PBE gives Al3InSb4 in Pm-3m (remark: doubtful: it includes the strain energy of another functional's geometry) an E_mix (ref. InSb and AlSb, both Fm-3m) of 29.69 meV atom⁻¹.

PET-OMat-S (machine-learned potential) predicts that AlIn3Sb4 in Pm-3m (remark: doubtful: the cell and its end members may not have kept one structure) has an E_mix (ref. InSb and AlSb, both Fm-3m) of 28.73 meV atom⁻¹.